DFT results

- centrosymmetric orthorhombic (Pbcn) HfO2 with Ti dopants on 6.25% of the metal sites, on a (001) polar-phase template at +2% epitaxial strain, in its own energetically favored orientation, one Hf30Ti2O64 quasirandom configuration: r2SCAN+rVV10 mean atomic charge of Ti from Bader analysis 2.38 e, mean atomic charge of Hf from Bader analysis 2.75 e, mean atomic charge of O from Bader analysis -1.36 e
- boron nitride (F-43m, No. 216), boron on the nitrogen site at the undissociated screw dislocation, Burgers vector 1/2⟨110⟩, line along ⟨110⟩, lowest-energy core found, one defect per 10.2 Å of dislocation line: dielectric-dependent r2SCAN hybrid on r2SCAN geometries (remark: the same calculation in r2SCAN missed its lab check in Si) dislocation binding energy with the Fermi level at the middle of the band gap, positive if attractive, defect charge -1 in the bulk and 0 at the dislocation core 2.90 eV
- an O vacancy near the interface of GeO2 on Ge(001), 0.4 Å into the amorphous GeO2 from interface 1, at a site bonded to 2 Ge: hybrid DFT (HSE06) (remark: one site in one model; one charge is only metastable; this method missed its lab check) Et − Ev (+1/0), Ge -0.42 eV, Ec − E(+1/0), Ge 1.09 eV, Fermi level above the amorphous GeO2 VBM at which charge states +1 and 0 have equal formation energy 3.12 eV, trap level (+1/0) below EC of a-GeO2 2.07 eV, Et − Ev (0/-1), Ge 1.01 eV, Ec − E(0/-1), Ge -0.34 eV
- F_O at the 180° (21-30) domain wall in wurtzite ZnO, IDB* domain wall, kink-to-kink distance 2½ cells, step carried by the kinks already present, charge state q = +1, planar defect density of 1 per 89 Å² of wall: HSE06 on r2SCAN+rVV10 geometries (remark: not checked against measurements; uncorrected for its images' field, which can attract the wall) barrier to the wall stepping through the defect in the more favorable direction 0.360 eV, ΔE‡ of the domain-wall step through the defect, harder direction 0.362 eV, overall energy barrier for the domain wall to pass the defect, easier direction 0.632 eV, highest overall energy barrier for domain-wall motion past the defect in the harder direction 0.686 eV
- amorphous SiO2 surface with 1.4 free OH/nm², etch step (*O)3Si(OH) + HCl(g) → (*O)3SiCl + H2O(g) (HCl replacing OH), reaction site: Si, initial bonds to O: 1.62, 1.64, 1.64 and 1.66 Å, bond broken: 1.62 Å, cell area: 1.45 nm²: r2SCAN+rVV10 (remark: this method missed its lab check on barriers; one patch of a glass that a learned potential made; one site of one small amorphous model; other bonds change too; the surface is metastable, as it has a lower form) barrier height ΔE‡ above the adsorbed pre-reaction complex 1.26 eV, overall activation energy (maximum energy rise from any state to any later state, desorption included) 1.26 eV
- zinc-blende gallium arsenide, Rh incorporated on the Ga sublattice, total magnetization (μB): 1 for q = +1, 2 for q = 0: HISS (remark: the spin is unsure; from an extrapolated curve; such barriers missed their lab check, and real ones can be far lower) classical e⁻ capture barrier (CCD curve crossing, q_initial = +1) 1.83 eV, classical hole capture barrier at charge 0 from the configuration coordinate diagram 0.07 eV
- aqueous HF/H3O⁺ etching of the Si-N bond of Si(NH2)2-NH within the Si(NH2)2NH(SiH2NH)3 ring (cluster representing silicon nitride), 1 M pre-complexed etchant, +3 explicit H2O, associative route: B3LYP-D4/C-PCM (remark: this method missed its lab check; another path, with a much lower barrier, may be taken instead; ωB97M-V's Si-N barriers are far below those from measured etch rates) rise in G at 25 °C evaluated between the same two points as the ωB97M-V barrier 37.0 kJ/mol
- amorphous InGaZnO4 with an amorphous Al2O3 overlayer, Ga atom (bonded to 6 O at 1.88 to 2.11 Å; bonded to the added O; 5.4 Å into the amorphous InGaZnO4 from the interface) at interstitial O (charge -2; 6.4 Å into the amorphous InGaZnO4 from the interface) in a stack: HSE06 ΔSCF (remark: atoms' shifts narrowly missed their lab check; one small model of the interface; includes a wider rearrangement of the stack) defect-induced shift in the Ga 2p binding energy of the same atom -0.81 eV